We ran r²SCAN+rVV10 on 1,2,4-triazole adsorbed on Ru(0001), with a quarter layer of O in hcp hollows (2×2) (0.99 intact molecules per nm²) and found that its shortest bond length between an N atom of the adsorbate and an Ru atom of the surface is 2.14 Å, its shortest H···O hydrogen-bond distance (adsorbate N-H donor) is 1.75 Å, its maximum adsorption-induced N–H bond length change is 0.022 Å, its maximum adsorption-induced C–N bond length change is -0.017 Å and its largest N-N bond length change upon adsorption is 0.005 Å.
When O vacancy with added N near the amorphous HfO2/amorphous In2O3 interface (5.4 Å deep in a-HfO2, measured from interface 1) is calculated with HSE06 hybrid DFT (remark: one site in one model; includes a wider rearrangement of the stack; not checked against measurements), the Eb(N) at constant q = +1 (vs. free N atom, Eb > 0 means bound) is 5.00 eV.
When the reaction MoOCl4* → MoCl4* + O* on Mo(110) precovered with 10.7 H per nm² (1.12 nm² cell) is calculated with harmonic transition-state theory on optB88-vdW//rev-vdW-DF2 (remark: the same calculation in rev-vdW-DF2 missed its lab check on clean surfaces' barriers; an adsorbed state may be short-lived; it may split as it lands; the layer rearranges into a higher form than its reference, and a lower one may exist; no saddle, as the path falls straight to the products; may be too fast, as any rise to the separated fragments isn't counted), the log10 of the forward rate constant in s⁻¹ at 200 °C is 10.4, the log10 of the forward rate constant in s⁻¹ at 300 °C is 10.7 and the log10 of the forward rate constant in s⁻¹ at 400 °C is 11.0.
We ran r²SCAN on rescaled PBEsol geometries on a freestanding (110) thin film (t = 1.11 nm) of Pt (Fm-3m) (8 monolayers, 300 K, transport along [1-10]) (remark: not checked against measurements) and found that its ballistic-limit G/W is 25.9 G₀/nm, its area-specific ballistic conductance G_bal/A is 1.80 ×10¹⁵ S/m², its per-area ballistic conductance ratio (G/A)/(G/A)_bulk is 0.883 and its σ/σ_bulk in the constant relaxation time approximation with τ = τ_bulk is 0.725.
We ran DFT-LDA on rocksalt-structured AlN with substitutional Y at a cation fraction of 50% (fully relaxed Al24Y24N48 supercell, one special quasi-random structure) (remark: the same calculation in r2SCAN+rVV10 missed its lab check) and found that its energy relative to the wurtzite phase is 143.9 meV per formula unit.
When an H atom (of a hydroxyl; nearest O at 0.963 and 2.54 Å; its O has In at 2.12 Å (which has 6 O), In at 2.13 Å (6 O)) at interstitial H (charge +1; as a hydroxyl; nearest metals In at 2.6 Å, In at 2.7 Å, Ga at 3.0 Å, Ga at 3.0 Å and Zn at 3.4 Å) in InGaZnO4 in the amorphous state is calculated with HSE06 on r²SCAN geometries (remark: such values missed their lab check, which had only other elements; a learned potential made the glass), the nuclear quadrupole coupling constant C_Q of ²H is 0.313 MHz and the EFG asymmetry parameter η is 0.06.
We ran rev-vdW-DF2 on Al-terminated γ-TiAl(110) bearing a CH3O adlayer (supercell area of 1.37 nm²) (remark: not checked against measurements; the surface itself rearranges; may be far too high, as forms that rebuild the surface were set aside) and found that its ΔEf per adsorbate at θ = 12.4 nm⁻² (ref. CH4(g), H2O(g), H2(g)) is 0.20 eV.
We ran ωB97M-V//ωB97X-D3(BJ) on the gas-phase ion-pair formation e⁻ + CuH(acac) → CuH⁺ + acac⁻ + e⁻ (acac: acetylacetonato) (remark: not checked against measurements) and found that its thermochemical threshold at 0 K is 9.18 eV.
When an isolated neutral Ir–Au atom pair (energetically most favorable electronic state identified) is calculated with scalar-relativistic r²SCAN, the energy of the second-lowest electron configuration found relative to the lowest at r = 1.6 Å is 0.64 eV, the energy of the second-lowest electron configuration found relative to the lowest at r = 1.8 Å is 0.28 eV, the energy of the second-lowest electron configuration found relative to the lowest at r = 2 Å is 0.17 eV, the energy of the second-lowest electron configuration found relative to the lowest at r = 2.2 Å is 0.06 eV and the energy of the second-lowest electron configuration found relative to the lowest at r = 2.4 Å is 0.01 eV.
We ran optB88-vdW on rev-vdW-DF2 geometries on an ordered monolayer of the thiol C11H24S (R-SH → RS* + ½ H2, R = undecyl) on bare Ag(111) (remark: this kind of calculation missed its lab check; without the metal adatoms that real thiolates bind) and found that its surface coverage that minimizes the energy per molecule (out of 3.97, 4.63 and 5.56) is 4.63 molecules/nm².
When tricarbonyl(trimethylenemethane)ruthenium adsorbed on a full inhibitor layer of benzoic acid (bound by PhCOOH + NH2* → C7H5O2* + NH3; 4.3 per nm²) on amorphous Si3N4 with 4.3 NH2 and 4.3 NH per nm² (1.16 nm² cell, gas at 10 Pa) is calculated with transition-state theory on rev-vdW-DF2//r²SCAN+rVV10 (remark: not checked against measurements; one patch of a glass that a learned potential made; the slab has a lower form; with estimated vibrations), the common logarithm of the fraction of sites occupied by the intact molecule at equilibrium at 250 °C, disregarding reactions is -10.2.
When zinc blende Ga0.75Sc0.25N with compensating cation and N vacancies on 4.17% and 4.17% of their respective sites (fully relaxed Ga34Sc12N46 supercell, one special quasi-random structure) is calculated with r²SCAN+rVV10 (remark: not checked against measurements), the energy relative to the wurtzite phase is 85.5 meV per formula unit.
We ran DFT (PBEsol) on Mg-doped rutile TiO2 with 1 Mg replacing Ti and 1 O vacancy per 8 formula units (coherent (101) epitaxy on SnO2, most stable of the configurations tested, P1, ideal rutile setting, single-domain state at 0 K, strain held fixed) (remark: the same calculation in r2SCAN+rVV10 missed its lab check; for one orientation of the dopants; the cell is polar, so this may be a frozen ferroelectric's response; undoped rutile TiO2 comes out much too soft) and found that its orientationally averaged static dielectric constant is 85.9, its static εr perpendicular to the film surface is 102, its a-axis static dielectric constant is 55.0, its static permittivity in the b direction is 41.9 and its c-axis static dielectric constant is 161.
We ran rev-vdW-DF2 on one phosphorus atom incorporated on the tantalum sublattice of Al3Ta at 1.3 Å below the aluminum-terminated (110) face (off-site relaxation of P) (remark: this method missed its lab check on pure metals) and found that its substitution energy of P for Ta (P referenced to gas-phase PH3 minus 3/2 H2, Ta to solid Ta) is 1.40 eV and its segregation energy relative to the equivalent site 4.0 Å below the surface (negative if this site is favored) is -0.20 eV.
We ran r²SCAN ΔSCF on r²SCAN+rVV10 geometries on a surface O atom (bonded to 2 Al, and to Si of the adsorbate; accepting an H bond from O; 0.1 Å above the adsorbate-free surface's top heavy atom) beside the adsorbed product of the step O-H* + SiH2Cl2 → O-SiH2Cl* + HCl on hydroxylated α-Al2O3(0001) surface with 15.3 bridging OH groups per nm² (at a coverage of 0.73/nm²) (remark: its lab check passed, but had no case like this; the product may have lower forms) and found that its O 1s XPS binding energy referred to the vacuum level of the surface before adsorption and calibrated to a single measured peak is 535.50 eV, its XPS chemical shift of O 1s from the substrate component is 1.26 eV, its ΔBE_initial(O 1s) vs. substrate peak is 0.95 eV and its final-state (screening) contribution to the O 1s binding energy shift from the substrate line is 0.31 eV.
When a C atom (in C4H10O3P; bonded to 2 H and 2 C; C-C 1.52 to 1.53 Å) of reacted BuPO3H2 (split into C4H10O3P (on Si) and H (on O)) on dried non-crystalline SiO2 with strained, surface-exposed Si and free OH at an areal density of 1.4 nm⁻² (at a coverage of 0.69/nm²) is calculated with r²SCAN ΔSCF on r²SCAN+rVV10 geometries (remark: its lab check passed, but had no case like this; one small patch, and a learned potential made the glass; the surface is metastable, as it has a lower form; other products may be lower), the C 1s XPS binding energy referred to the vacuum level of the surface before adsorption and calibrated to a single measured peak is 290.88 eV.